Q: What does PET-OMat-S (machine-learned potential) give for ZrW2Mo [P2/m]?
A: The min. optical phonon freq. at Γ (imag. as negative) is 131.7 1/cm.